DFT results

When the reactant complex of the gas-phase oxygen transfer MoCp(CO)(NO) + N2O → MoOCp(CO)(NO) + N2 (singlet) is calculated with ωB97X-D3(BJ) (ωB97X-V for some structures), the entropy at 298 K and 1 bar relative to the separated reactants is -150.7 J/(mol K).
When the encounter complex in the gas-phase protolytic reaction of ScCl$_{3}$ with CH$_{3}$SH yielding Sc(CH$_{3}$S)Cl$_{2}$ and HCl (singlet) is calculated with ωB97X-D3(BJ), the entropy at 298 K and 1 bar relative to the separated reactants is -144.7 J/(mol K) and the total Hirshfeld charge on the first reactant's atoms is -0.34 e.
When the reactant complex of the gas-phase ligand exchange CoCl2 + SiH2Cl2 → CoHCl + SiHCl3 (quartet) is calculated with ωB97X-D3(BJ), the entropy at 298 K and 1 bar relative to the separated reactants is -132.1 J/(mol K), the Co-Cl distance (additional bond between the two reactants) is 2.45 Å, the Co-Cl Mayer bond order (additional bond between the two reactants) is 0.38, the total Hirshfeld charge on the first reactant's atoms is -0.16 e and the net spin population on the first reactant's atoms is 2.94.
We ran ωB97X-D3(BJ) on the encounter complex in the gas-phase protolytic reaction of Al(CH$_{3}$)$_{2}$Cl with PH$_{3}$ yielding Al(CH$_{3}$)$_{2}$(PH$_{2}$) and HCl (singlet) and found that its entropy at 298 K and 1 bar relative to the separated reactants is -142.0 J/(mol K) and its total Hirshfeld charge on the first reactant's atoms is -0.29 e.
We ran ωB97X-D3(BJ) on the reactant adduct of the vapor-phase abstraction step HfF$_{4}$ + SiCl$_{3}$ → HfF$_{3}$ + SiCl$_{3}$F (doublet) and found that its entropy at 298 K and 1 bar relative to the separated reactants is -140.5 J/(mol K), its Hf-Cl distance (additional bond between the two reactants) is 2.87 Å, its Hf-Cl Mayer bond order (additional bond between the two reactants) is 0.22, its total Hirshfeld charge on the first reactant's atoms is -0.19 e and its net spin population on the first reactant's atoms is 0.03.
When the reactant complex of the gas-phase ligand exchange NbBr5 + Al(N(CH3)2)3 → Nb(N(CH3)2)Br4 + Al(N(CH3)2)2Br (singlet) is calculated with ωB97X-D3(BJ), the entropy at 298 K and 1 bar relative to the separated reactants is -180.4 J/(mol K), the Nb-H distance (additional bond between the two reactants) is 2.13 Å, the Nb-H Mayer bond order (additional bond between the two reactants) is 0.16 and the total Hirshfeld charge on the first reactant's atoms is 0.08 e.
When an intermediate of the gas-phase ligand exchange Ni(acac)2 + Al(CH3)3 → Ni(acac)(CH3) + Al(acac)(CH3)2 (triplet, with both the old and the new bonds; acac: acetylacetonate) is calculated with ωB97X-D3(BJ) (remark: a ground state's spin is unsure), the entropy at 298 K and 1 bar relative to the separated reactants is -193.2 J/(mol K).
We ran ωB97X-D3(BJ) on the reactant complex of the gas-phase oxidative addition Rh(MeCp) + HBr → RhH(MeCp)Br (triplet) and found that its entropy at 298 K and 1 bar relative to the separated reactants is -118.2 J/(mol K), its total Hirshfeld charge on the first reactant's atoms is -0.15 e and its net spin population on the first reactant's atoms is 1.93.
When an intermediate of the gas-phase ligand exchange Sc(N(CH3)2)3 + Zn(C2H5)2 → Sc(N(CH3)2)2(C2H5) + Zn(N(CH3)2)(C2H5) (singlet, with both the old and the new bonds) is calculated with ωB97X-D3(BJ), the entropy at 298 K and 1 bar relative to the separated reactants is -193.5 J/(mol K) and the total Hirshfeld charge on the first reactant's atoms is -0.06 e.
We ran ωB97X-D3(BJ) on the product complex of the gas-phase abstraction Ni(Me-amd)2 + OH → Ni(CH3NC(CH3)NCH2)(Me-amd) + H2O (doublet; Me-amd: N,N'-dimethylacetamidinate) and found that its entropy at 298 K and 1 bar relative to the separated reactants is -124.9 J/(mol K), its total Hirshfeld charge on the first reactant's atoms is 0.23 e and its net spin population on the first reactant's atoms is 1.00.
When the product complex of the gas-phase ligand exchange Ti(CH3)2Cp2 + Zn(C2H5)2 → Ti(C2H5)(CH3)Cp2 + Zn(C2H5)(CH3) (singlet) is calculated with ωB97X-D3(BJ), the entropy at 298 K and 1 bar relative to the separated reactants is -184.3 J/(mol K) and the total Hirshfeld charge on the first reactant's atoms is -0.06 e.
We ran ωB97X-D3(BJ) on the reactant complex of the gas-phase abstraction W((CH3)3CN)2(N(CH3)2)2 + CH3 → W((CH3)3CN)2(CH3NCH2)(N(CH3)2) + CH4 (doublet) and found that its entropy at 298 K and 1 bar relative to the separated reactants is -108.6 J/(mol K), its total Hirshfeld charge on the first reactant's atoms is 0.00 e and its net spin population on the first reactant's atoms is 0.04.
When the precursor complex in the gas-phase ligand metathesis of TiH$_{2}$Cl$_{2}$ with BH$_{3}$ giving TiH$_{3}$Cl and BH$_{2}$Cl (singlet) is calculated with ωB97X-D3(BJ), the entropy at 298 K and 1 bar relative to the separated reactants is -147.8 J/(mol K), the Ti-B distance (additional bond between the two reactants) is 2.11 Å, the Ti-B Mayer bond order (additional bond between the two reactants) is 0.65, the Ti-H distance (additional bond between the two reactants) is 1.96 Å, the Ti-H Mayer bond order (additional bond between the two reactants) is 0.27 and the H-B distance (additional bond between the two reactants) is 1.25 Å.
We ran ωB97X-D3(BJ) on the reactant complex of the gas-phase protolysis Pt(CH3)2(cod) + (CH3)2NNH2 → Pt(CH3N(CH3)NH)(CH3)(cod) + CH4 (singlet; cod: 1,5-cyclooctadiene) and found that its entropy at 298 K and 1 bar relative to the separated reactants is -166.6 J/(mol K) and its total Hirshfeld charge on the first reactant's atoms is 0.01 e.
When the pre-reaction complex of the gas-phase insertion Pt(CH$_{3}$)$_{2}$(CO)$_{2}$ + SiHCl → Pt(SiHClCH$_{3}$)(CH$_{3}$)(CO)$_{2}$ (singlet) is calculated with ωB97X-D3(BJ), the entropy at 298 K and 1 bar relative to the separated reactants is -168.9 J/(mol K) and the total Hirshfeld charge on the first reactant's atoms is 0.21 e.
We ran ωB97X-D3(BJ) (ωB97X-V for some structures) on the initial complex formed between Ni(CO)$_{3}$ and PH$_{3}$ in the gas phase before the oxidative-addition step that yields NiH(PH$_{2}$)(CO)$_{3}$ (singlet) and found that its entropy at 298 K and 1 bar relative to the separated reactants is -144.7 J/(mol K).
We ran ωB97X-D3(BJ) on the pre-reaction complex of the gas-phase ligand exchange IrCl3 + SiH(CH3)3 → IrHCl2 + SiCl(CH3)3 (triplet) and found that its entropy at 298 K and 1 bar relative to the separated reactants is -166.7 J/(mol K), its Ir-Si distance (additional bond between the two reactants) is 2.50 Å, its Ir-Si Mayer bond order (additional bond between the two reactants) is 0.59, its total Hirshfeld charge on the first reactant's atoms is -0.16 e and its net spin population on the first reactant's atoms is 2.01.
When the product complex of the gas-phase ligand exchange Nb(N(CH3)2)5 + AlH(CH3)2 → NbH(N(CH3)2)4 + Al(N(CH3)2)(CH3)2 (singlet) is calculated with ωB97X-D3(BJ), the entropy at 298 K and 1 bar relative to the separated reactants is -219.5 J/(mol K), the N-Al distance (additional bond between the two reactants) is 1.94 Å, the N-Al Mayer bond order (additional bond between the two reactants) is 0.57 and the total Hirshfeld charge on the first reactant's atoms is 0.17 e.
We ran ωB97X-D3(BJ) on the reactant complex of the gas-phase protolysis HfI4 + CH3CH2OH → Hf(CH3CH2O)I3 + HI (singlet) and found that its entropy at 298 K and 1 bar relative to the separated reactants is -145.0 J/(mol K) and its total Hirshfeld charge on the first reactant's atoms is -0.22 e.
When the encounter complex in the gas-phase protolytic reaction of ScBr$_{3}$ with CH$_{3}$CH$_{2}$OH yielding Sc(CH$_{3}$CH$_{2}$O)Br$_{2}$ and HBr (singlet) is calculated with ωB97X-D3(BJ), the entropy at 298 K and 1 bar relative to the separated reactants is -153.8 J/(mol K) and the total Hirshfeld charge on the first reactant's atoms is -0.32 e.
We ran ωB97X-D3(BJ) on the reactant complex of the gas-phase protolysis Ta(CH3)3Cl2 + N2H4 → Ta(NH2NH)(CH3)3Cl + HCl (singlet) and found that its entropy at 298 K and 1 bar relative to the separated reactants is -194.2 J/(mol K) and its total Hirshfeld charge on the first reactant's atoms is -0.42 e.
We ran ωB97X-D3(BJ) on the pre-reaction complex of the gas-phase protolysis PtCl2(CO)2 + (CH3)2NNH2 → Pt(CH3N(CH3)NH)Cl(CO)2 + HCl (singlet) and found that its entropy at 298 K and 1 bar relative to the separated reactants is -163.7 J/(mol K) and its total Hirshfeld charge on the first reactant's atoms is -0.01 e.
We ran ωB97X-D3(BJ) on the product complex of the gas-phase silylation ScCp2Cl + SiH4 → Sc(SiH3)CpCl + CpH (singlet) and found that its entropy at 298 K and 1 bar relative to the separated reactants is -136.0 J/(mol K) and its total Hirshfeld charge on the first reactant's atoms is 0.21 e.